First-principles data

According to r²SCAN+rVV10, the (10-1) surface of Sr9Bi2Te6 (P2_1/c, #14) has an ionization potential (IP) of 3.79 eV.